Calculated properties

When the (001) surface of Ti3Ga2N [P4132] (6.8 Å film) is calculated with PBEsol, the work function is 3.78 eV.
We ran PET-OMAD-S (machine-learned potential) on the (101) surface of AgTaO3 [P4/mbm] (8.0 Å film) and found that its surface energy is 0.83 J/m².
We ran PBEsol on neutral antisite Zr on the Cr sublattice in Cr1 Ge1 Zr1 [P31m, No. 157] (27-atom cell) and found that its density of states within about 0.4 eV of the Fermi level is 0.649 states/eV per atom, its spin polarisation near the Fermi level is 8.29 %, its net spin moment of the cell is 12.25 μB and its largest spin moment on one atom is 1.879 μB.
We ran HSE06 on the (11-20) surface of CaAgF3 [R3c] (8.9 Å film) and found that its surface energy is 0.45 J/m².
We ran PBEsol on substitutional Sr on the Yb site in O4 V1 Yb1 [I4<sub>1</sub>/amd, No. 141] (1 in 6) and found that its lattice constant a is 7.077 Å, its lattice constant c is 6.221 Å, its mean distance from the doped site to its 8 nearest neighbours is 2.458 Å and its change in volume per atom is 3.200 %.
We ran LDA on Cd1 Pb2 S5 Sn2(11-20) [R-3m, No. 166] (4.1 Å film) and found that its ionization energy is 5.00 eV.
We ran r2SCAN on the (010) surface of ZrCoSi [P21/m] (5.7 Å film) and found that its density of states within about 0.2 eV of the Fermi level is 0.822 states/eV per atom.
When Pb substituting for La (site 2 of 2) in La2W2O9 [P-1] (1 in 4) is calculated with v2-sregTM, the calculated widest gap near the Fermi level is 2.318 eV and the calculated gap between filled and empty levels is 0.000 eV.
When a neutral Cu interstitial in HgZn7S8 [Cm] (32-atom cell, from the pure elements) is calculated with LDA (remark: doubtful: it includes the strain energy of another functional's geometry), the formation energy is 2.22 eV.
When a neutral Al-site vacancy (site 5 of 6) in Ag1 Al6 Cu2 Ni1 [Cm, No. 8] (30-atom cell) is calculated with r2SCAN, the mean outward shift of the defect site's first shell of neighbours is -0.070 Å and the largest shift of a host atom is 0.349 Å.
We ran LDA on Ag3 Al1(11-20) [R-3m, No. 166] (5.8 Å film) and found that its work function is 4.45 eV.
When Cd1 Se4 Te1 Zn4(010) [Imm2, No. 44] (8.2 Å film) is calculated with LDA, the calculated band gap is 1.09 eV.